DFT results

α-cristobalite SiO2(101) surface with 4.9 single silanols/nm², etch step (*CH2)SiF2(CH3) + HF(g) → *CH3 + SiF3(CH3)(g) (HF breaking the last Si-C back bond), 1.63 nm² surface cell
functional: r²SCAN+rVV10
remark: not checked against measurements
adsorption energy of the pre-reaction complex (negative if exothermic): -0.63 eV
relative energy of the separated products (separated reactants = 0): -1.19 eV
ΔE_rxn from isolated reactants to adsorbed products (before desorption): -1.55 eV
energy required to desorb the volatile reaction product: 0.37 eV

(110) face of silicon capped with hydrogen atoms, reaction BH3(g) + H* → BH2* + H2(g) (exchange with a surface group; the two bonds swap partners) at a surface Si atom, 1.25 nm² surface cell
functional: r²SCAN+rVV10
remark: not checked against measurements
precursor-state adsorption energy before reaction (negative = bound): -0.82 eV
reaction energy after desorption of the gaseous product, relative to the separated reactants: 0.05 eV
energy of reaction from isolated reactants to adsorbed products, before any product desorbs: 0.02 eV
E_des (product): 0.03 eV